Calculated properties

compound, symmetry, functional, shear modulus G [GPa], Young's modulus E [GPa]
CdGaSbTe, R3m, DFT (r2SCAN), 23, 59
TiFe14Ga, Cmmm, DFT (r2SCAN), 74, 193
ordered Mg0.5Zn0.5TiO3, R3, DFT (r2SCAN), 81, 211
AgIn8As7S32, P1, r²SCAN+rVV10, 11, 28
Ta2NiS6, C2/m, r²SCAN+rVV10, 27, 68
PmCd2Sn, P4/mmm, DFT (r2SCAN), 38, 95
orthorhombic chromium orthovanadate, -, DFT (r2SCAN), 64, 160
ordered Zr0.5Ti1.5As, I4mm, DFT (r2SCAN), 71, 182